Calculated properties

Ca₂Sb (No. 139) / DFT-HSE06 / calculated least direct gap 0.62 eV
AuI₂Rb (No. 127) / DFT-HSE06 / calculated least direct gap 4.05 eV / density 4.86 g/cm³